TiN(111) slab capped by a complete layer of NH in place of the next N plane, N atom (bonded to N and 3 Ti of the surface) of adsorbed atomic N, areal coverage of 1.08 per square nanometer | RPBE ΔSCF on r2SCAN+rVV10 geometries (remark: not checked against measurements; an idealized termination; a bond of the surface opens) | core-level N 1s binding-energy shift (relative to N bonded to 3 H in gaseous NH3, after adding the adsorbate-free surface's work function) -5.68 eV
isolated Re adatom on Cu(100) | transition-state theory on RPBE with r2SCAN+rVV10's prefactor (remark: the same calculation in r2SCAN+rVV10 missed its lab check on barriers; functionals disagree on its spin; the prefactor is assumed, and may be tenfold off) | rate per path of exchange with a surface atom (25 °C) 24000 s⁻¹ | rate per path of exchange with a surface atom (100 °C) 990000 s⁻¹ | rate per path of exchange with a surface atom (250 °C) 6.7e+07 s⁻¹ | rate per path of exchange with a surface atom (400 °C) 6.9e+08 s⁻¹
a-HfO$_{2}$ on a-InGaZn$_{4}$O$_{7}$, O atom (bonded to 3 Hf at 2.00 to 2.77 Å and 1 Zn at 2.07 Å; 2.3 Å from the defect's centre; 3.6 Å into the amorphous HfO2 from the interface) at an O vacancy (charge 0; 3.1 Å into the amorphous HfO2 from the interface) in a stack | HSE06 ΔSCF (remark: atoms' shifts narrowly missed their lab check; one small model of the interface; includes a wider rearrangement of the stack) | core-level O 1s binding-energy shift (relative to the mean line inside the amorphous HfO2 without the defect) -0.43 eV
aqueous oxidation of the Si-Si bond of SiF3-SiH2PH2 (a cluster model of phosphorus-doped silicon) by H2O2, 3 extra explicit H2O, [etchant] = 1 M, multistep oxidation pathway | LC-ωPBE-D3(BJ)/SMD//B3LYP-D4 (remark: this method missed its lab check) | Gibbs energy barrier at 25 °C (largest rise from the reactants or any minimum reached first) 74.6 kJ/mol | log10 of the Eyring rate per bond in s⁻¹ (25 °C, 1 mol/L of etchant) -0.3